Computed values

1. bare, unpassivated (111) Cu₂O, Cl atom (in Cl4Si2; bonded to Si, and to Cu of the surface) of reacted Si2Cl6 (split into Cl4Si2 (on Cu and O) and 2 × Cl (on Cu)), coverage 0.81 per nm²: r2SCAN on r2SCAN+rVV10 geometries (remark: another termination may be more stable; the surface is metastable, as it has a lower form; other products may be lower) Bader charge of Cl (ground state) -0.68 e, Bader charge of Cl (with the core hole, counting its charge) -0.05 e, adsorbate's gain of Bader electrons with the core hole (which overstates the charge transfer) 0.27
2. hafnium (P6₃/mmc, no. 194), Cl in an interstitial position, most stable site, Cl next to 6 Hf: r2SCAN Bader charge of Cl -1.37 e, Bader volume of Cl 16.6 Å³
3. uncovered (111) face of aluminum, Cl atom (bonded to 2 Al of the surface) of reacted ClF3 (split into Cl (on Al) and 3 × F (on Al)), coverage 0.91 per nm²: r2SCAN on r2SCAN+rVV10 geometries (remark: other products may be lower) Bader charge of Cl (ground state) -0.85 e, Bader charge of Cl (with the core hole, counting its charge) -0.15 e, adsorbate's gain of Bader electrons with the core hole (which overstates the charge transfer) 0.33
4. uncovered (111) face of copper, Cl atom (bonded to W) of intact adsorbed WCl5, coverage 1.14 per nm²: r2SCAN on r2SCAN+rVV10 geometries (remark: may be in another magnetic state) Bader charge of Cl (ground state) -0.48 e
5. an extra Cl atom in amorphous W2N, in one cell, at the most stable site, with nearby atoms W 2.33, W 2.43, W 2.54, W 2.54, W 2.55 Å away: r2SCAN (remark: a most stable site has a host atom moved to another place, and a lower one may have been missed; a learned potential made the glass) Bader charge of Cl -0.74 e, rough partial volume of Cl 11.8 Å³, largest displacement of a host atom (one of N) 3.61 Å